Within r2SCAN+rVV10, a neutral Si vacancy in Li2SiS3 (Cmc21) (Si-rich) is found to have a defect formation enthalpy ΔH_f of 4.3 eV.
A neutral tellurium vacancy in Zn2GeTe4 (#82) (Te-rich) was studied in r2SCAN+rVV10, where its defect formation enthalpy ΔH_f equals 1.8 eV.